DFT results

[GGA-PBE] GaInO3 (R3c), +1.5% biaxial strain in the (0001) plane: strain normal to the (0001) plane = -1.170 %
[rVV10] CrNbS4 (P-6m2), +1.2% biaxial strain in the (0001) plane (remark: doubtful): strain normal to the (0001) plane = -0.473 %
[GGA-PBEsol] COV2 (R-3m), -1% biaxial strain in the (0001) plane: strain normal to the (0001) plane = 0.815 %
[GGA-PBE] AsGaInSb (R3m), -4.5% biaxial strain in the (0001) plane: strain normal to the (0001) plane = 2.936 %
[r²SCAN] In4O4SSe (P-6m2), -0.5% biaxial strain in the (0001) plane: strain normal to the (0001) plane = 0.463 %
[GGA-PBE] hexagonal AsRb3, -2% biaxial strain in the (0001) plane: strain normal to the (0001) plane = 0.774 %
[GGA-PBEsol] CaCu5-type Co5Y, +0.75% biaxial strain in the (0001) plane: strain normal to the (0001) plane = -0.585 %
[GGA-PBEsol] C5Ta3Zr2 (R-3m), -1.2% biaxial strain in the (0001) plane: strain normal to the (0001) plane = 0.794 %
[rev-vdW-DF2] WMoTe4 (P-6m2), +1.5% biaxial strain in the (0001) plane: strain normal to the (0001) plane = -0.770 %
[GGA-PBE] Ge3N8Si3 (R-3m), +0.5% biaxial strain in the (0001) plane: strain normal to the (0001) plane = -0.130 %
[rev-vdW-DF2] GeS4Sb2 (R3m), -1.5% biaxial strain in the (0001) plane: strain normal to the (0001) plane = 1.744 %
[GGA-PBE] Ge7Si4Sn3 (R3m), -1.6% biaxial strain in the (0001) plane: strain normal to the (0001) plane = 0.645 %
[GGA-PBEsol] Li16NbOP8Ta (R3), +0.5% biaxial strain in the (0001) plane: strain normal to the (0001) plane = -0.320 %
[GGA-PBEsol] MoCoNiSi3 (R3m), -0.8% biaxial strain in the (0001) plane: strain normal to the (0001) plane = 0.727 %
[r²SCAN] MgNiFe4O8 (R3m), -1.6% biaxial strain in the (0001) plane (remark: not the ground state): strain normal to the (0001) plane = 1.476 %
[GGA-PBE] CaCd2As2 (P-3m1), -1% biaxial strain in the (0001) plane: strain normal to the (0001) plane = 0.691 %
[GGA-PBE] Hf2N3Zr2 (R3m), +0.8% biaxial strain in the (0001) plane: strain normal to the (0001) plane = -0.512 %
[r²SCAN] Ga2LaPt3 (P6/mmm), +2% biaxial strain in the (0001) plane: strain normal to the (0001) plane = -1.424 %
[r²SCAN] SZn (P63mc), +0.8% biaxial strain in the (0001) plane: strain normal to the (0001) plane = -0.444 %
[GGA-PBEsol] Ge3SiSn4 (P3m1), +1.5% biaxial strain in the (0001) plane: strain normal to the (0001) plane = -0.778 %
[PBE+D3(BJ)] Se (P3121), -1% biaxial strain in the (0001) plane: strain normal to the (0001) plane = 0.578 %
[PBE+D3(BJ)] Hf3Se10V2 (P-3m1), +1.5% biaxial strain in the (0001) plane: strain normal to the (0001) plane = -0.671 %
[GGA-PBEsol] NW (P63/mmc), +3% biaxial strain in the (0001) plane: strain normal to the (0001) plane = -1.776 %
[PBE+D3(BJ)] Se4Sn3Te2 (P-3m1), +2% biaxial strain in the (0001) plane: strain normal to the (0001) plane = -3.557 %
[GGA-PBE] Co6Ge3Si3Ti (P3m1), -3% biaxial strain in the (0001) plane: strain normal to the (0001) plane = 1.672 %
[GGA-PBE] Cd2HgS2Se (P3m1), +0.8% biaxial strain in the (0001) plane: strain normal to the (0001) plane = -0.678 %
[PBE+D3(BJ)] γ-GaSe (R3m), +3% biaxial strain in the (0001) plane: strain normal to the (0001) plane = -2.098 %
[PBE+D3(BJ)] Pt3S2Se4 (P3m1), +0.5% biaxial strain in the (0001) plane: strain normal to the (0001) plane = -0.729 %
[GGA-PBEsol] LaRe3Si2 (P6/mmm), +3% biaxial strain in the (0001) plane: strain normal to the (0001) plane = -2.581 %
[GGA-PBE] La3YO6 (P3m1), +0.5% biaxial strain in the (0001) plane: strain normal to the (0001) plane = -0.553 %
[r²SCAN] Nb2VN3 (P-6m2), +1.2% biaxial strain in the (0001) plane: strain normal to the (0001) plane = -0.380 %
[GGA-PBEsol] wurtzite ClCu (P63mc), -3% biaxial strain in the (0001) plane: strain normal to the (0001) plane = 3.534 %